{"compound": "MnRb₂F₅", "space_group": "No. 123", "system": "neutral rubidium monovacancy, 32-atom simulation cell", "method": "r2SCAN", "remark": "doubtful", "net magnetic moment of the simulation cell (spin only) [Bohr magnetons]": 0.016, "largest on-site spin moment [Bohr magnetons]": 3.183}
{"compound": "orthorhombic WO₃", "space_group": "No. 60", "system": "iron atom occupying a tungsten lattice site, substituted fraction x = 1/8", "method": "r2SCAN+rVV10", "net magnetic moment of the simulation cell (spin only) [Bohr magnetons]": 2, "largest on-site spin moment [Bohr magnetons]": 1.862}